Calculated properties

Calculations on Li4SO3H4 in Pm with PBEsol (remark: doubtful: the cell and its end members may not have kept one structure) yield a LiOH–LiSH mixing energy (Ama2 endmembers as reference) of 29.49 meV atom⁻¹.